- the aqueous cleavage of the Si-N bond of Si(NHSiH3)3-NH2 (a cluster model of silicon nitride) by H3PO4 with H3O⁺, 3 further explicit waters, etchant at 1 mol/L, its parts already together, associative path: PBE0-D3(BJ)/SMD//B3LYP-D4 (remark: this method missed its lab check; in ωB97M-V/SMD it lies below a neighboring minimum, so is no barrier from that side) first transition-state free energy referenced to the reactants at infinite separation (silicon–oxygen bond formation, 25 °C) -14.0 kJ mol⁻¹
- H$_3$PO$_4$-mediated Ge–Si bond scission in the SiGe model cluster Ge(SiH$_3$)(OH)$_2$-SiH$_3$ in water, 3 extra explicit H2O, [etchant] = 1 M, direct route, no adduct: ωB97M-V/C-PCM//B3LYP-D4 (remark: this method missed its lab check; no saddle was found, so a constrained structure stands in for it) Gibbs free energy of the first transition state (Ge–O formation, Ge–Si cleavage and H transfer) relative to the separated reactants at 25 °C 163.8 kJ mol⁻¹